Crystal, Case, Theory, Remark, Bader atomic charge Q of the attacked strontium centre [e], QTAIM charge of the leaving O atom [e], QTAIM charge of the molecule's attacking H atom [e], Partial charge (Bader) on the transferred H [e]
glassy SrTiO₃, "reaction Sr-O + H2 → Sr-H + H-O of one molecule with one Sr-O bond, at one 2.54 Å bond picked for a low transition state, with the attacked Sr bonded to 7 O, and the leaving O to 1 Ti and 3 Sr at angles of 100°, 104° and 146° to the bond, at the transition state", r2SCAN+rVV10, a learned potential made the glass; other bonds change too; reducing the cations instead may be far more favourable; the attacked bond doesn't fully break, 1.62, -1.26, -0.52, 0.41